First-principles data

Formula & Space group & Case & Theory & Remark & IP [eV] \\
\hline
matlockite-type BaFCl & P4/nmm & (100) surface, 4.4 Å film & HSE06@PBE & - & 8.4 \\
Pb₅SeTe₄ & C2/m, No. 12 & (100) surface, 13.2 Å film & GGA-PBE & - & 4.8 \\
SnGe & P6₃mc, No. 186 & (101̄0) surface, 11.1 Å film, hydrogen-capped & DFT-LDA & - & 4.5 \\
MgCdI₄ & - & freestanding sheet & PW91 & - & 6.3 \\
ZrSn₂S₆ & C2/m, No. 12 & freestanding sheet, 2 layers & r²SCAN+D3(BJ) & - & 6.9 \\
hexagonal InGaO3 & P63/mmc & (10-10) surface, 8.6 Å film & GGA-PBEsol & - & 6.2 \\
Ga₂Se₃ (digallium triselenide) & P6₁22, No. 178 & (0001) surface, 6.4 Å film & GGA-PBEsol & - & 5.7 \\
rutile chromium(IV) oxide & P4₂/mnm, No. 136 & (001) surface, 5.8 Å film & WC & - & 6.3 \\
Ti2N2ClBr & R3m & sheet, 2 layers & revPBE & doubtful & 5.4 \\
Sr₂HfZrN₄ & C2/m, No. 12 & (010) surface, 6.7 Å film & GGA-PBEsol & - & 2.7 \\
CdHgSTe & R3m & (11-20) surface, 4.5 Å film & HSE06+D3(BJ)-ATM & - & 6.0 \\
KI (potassium iodide) & - & film, in (001) orientation,, about 11 Å thick, with Na for the outermost K & optB88-vdW & - & 6.0 \\
InGaS2 & P63mc & sheet, 1 layer & PBE+D3(BJ) & doubtful & 6.5 \\
Cd₂Zn₃Se₄Te & Imm2, No. 44 & (100) surface, 4.2 Å film & DFT-LDA & - & 5.7 \\
Si₂GeN₄ & P2₁/m, No. 11 & (010) surface, 7.5 Å film & HSE06@PBE & - & 6.7 \\
LiP₅ & Pna2₁, No. 33 & (100) surface, 10.5 Å film & GGA-PBE & - & 4.5 \\